Simulation summary

With HSEsol, we obtain for Sn4S5TeSe2 (space group Cm) a theoretical bandgap energy of 0.6 eV.

Calculations on a nanosheet of MoSSe (ε$_{yy}$ = +1.5%, other strain components zero, y in-plane and ⊥ shortest lattice vector) with PBEsol (remark: doubtful) yield a reciprocal of the direction-averaged inverse hole effective mass of 5.410 mₑ.

With PBEsol, we obtain for KMg$_{2}$Ga (space group F$\bar{4}$3m, No. 216) (remark: doubtful) an average volume per atom of 25 Å^3/atom.

With MACE-MPA-0 (machine-learned potential), we obtain for InAlGa2O6 (space group Cm) an average volume per atom of 11 Å^3/atom.

Calculations on a nanosheet of InTe (indium(II) telluride) with PBE yield a lowest ω$_{opt}$(Γ) (< 0 if imaginary) of 32.20 cm^-1.

Calculations on rock-salt lanthanum monoarsenide (space group Fm$\bar{3}$m, No. 225) (ε_[111] = -0.5%, uniaxial) with rSCAN (remark: doubtful) yield a density of states N(E) averaged over approximately E$_{F}$ ± 0.2 eV of 0.038 states/eV per atom.

With PET-MAD-S 1.6 (machine-learned potential), we obtain for WZrSiGe (space group Pmm2) (remark: doubtful: it relaxed to a cell whose proportions differ from the given one's by over 8%) an average volume per atom of 17 Å^3/atom.

With r2SCAN+D4, we obtain for Zn$_{3}$CdS$_{2}$SeTe (space group Cm, No. 8) (under biaxial strain of +0.5% in the (001) plane) a theoretical minimum direct energy gap of 0.923 eV.

Calculations on Zr$_{12}$MnCoTe$_{4}$ (space group P$\bar{6}$2m, No. 189) (under biaxial strain of +3% in the (0001) plane) with SevenNet-0 (machine-learned potential) yield an E$_{strain}$ of 15.62 meV/atom and a half-trace of the in-plane stress tensor (compression negative) of 3.797 GPa.

Calculations on CaSrF4 (space group R-3m) with HSE06@PBE yield a theoretical bandgap energy of 9.1 eV.

With WC, we obtain for LiMgPdSn-type RuFeCoSi an average volume per atom of 12 Å^3/atom.

With HSEsol, we obtain for cubic calcium zirconium trioxide (space group Pm$\bar{3}$m, No. 221) (under 1.5 GPa) a theoretical minimum direct energy gap of 5.283 eV.

With SevenNet-0 (machine-learned potential), we obtain for Al2O2Se (space group I4/mmm) an average volume per atom of 12 Å^3/atom.

Calculations on SnS$_{2}$ (stannic sulfide) (space group P4$_{2}$/mnm, No. 136) with PBE yield an average volume per atom of 25 Å^3/atom.

With PBE, we obtain for delta-titanium(III) nitride a bulk modulus B of 279 GPa. Experiment gives it a bulk modulus of 277 GPa.

Calculations on Re$_{2}$S$_{3}$Se (space group P3m1, No. 156) with PBE+D3(BJ) yield a calculated density of 8.727 g/cc, a mean nearest-neighbour (NN) spacing of 2.412 Å, a unit-cell parameter a of 3.143 Å, a unit-cell edge length c of 12.18 Å and a mean distance d$_{avg}$ of the 6 nearest atoms from the Re site of 2.433 Å.